{"compound": "PdAu2Zn", "space_group": "P4/mmm", "method": "r2SCAN meta-GGA", "nearest neighbours (Au–Au) [Å]": 2.80, "nearest neighbours (Pd–Zn) [Å]": 2.80}
{"compound": "CeAg3Cl8", "space_group": "R-3m", "method": "r²SCAN+rVV10", "nearest neighbours (Ag–Cl) [Å]": 2.54, "nearest neighbours (Ce–Cl) [Å]": 2.65}
{"compound": "K2As2P", "space_group": "Fmmm", "method": "r²SCAN+rVV10", "nearest neighbours (As–P) [Å]": 2.28, "nearest neighbours (K–As) [Å]": 3.39, "nearest neighbours (K–P) [Å]": 3.39}
{"compound": "Y3Ag2Ge4", "space_group": "C2/m", "method": "r2SCAN meta-GGA", "nearest neighbours (Ge–Ge) [Å]": 2.48, "nearest neighbours (Ag–Ge) [Å]": 2.49, "nearest neighbours (Y–Ge) [Å]": 2.97}
{"compound": "RhIrPt6", "space_group": "P4/mmm", "method": "r2SCAN meta-GGA", "nearest neighbours (Ir–Pt) [Å]": 2.76, "nearest neighbours (Pt–Pt) [Å]": 2.76, "nearest neighbours (Rh–Pt) [Å]": 2.76}
{"compound": "Rb2Cu(CO3)2", "space_group": "Fdd2", "method": "r²SCAN+U", "nearest neighbours (C–O) [Å]": 1.26, "nearest neighbours (Cu–O) [Å]": 1.93, "nearest neighbours (Rb–O) [Å]": 2.83}
{"compound": "Ba3AgTa2O9", "space_group": "C2/m", "method": "r2SCAN meta-GGA", "nearest neighbours (Ta–O) [Å]": 1.90, "nearest neighbours (Ag–O) [Å]": 2.10, "nearest neighbours (Ba–O) [Å]": 2.84}
{"compound": "Cu2(OH)3Cl (tribasic copper chloride)", "space_group": "Pnma", "method": "r²SCAN+U", "nearest neighbours (O–H) [Å]": 0.97, "nearest neighbours (Cu–O) [Å]": 1.94, "nearest neighbours (H–Cl) [Å]": 2.10}